## GeH4 on an a-HfO2 surface with an OH density of 6.7 nm⁻², undissociated, 0.84 molecules/nm²
r2SCAN+rVV10 results
remark: one small patch, and a learned potential made the glass
shortest bond length between an H atom of the adsorbate and an Hf atom of the surface: 2.59 Å
largest-magnitude change in Ge-H bond length on adsorption (signed): 0.007 Å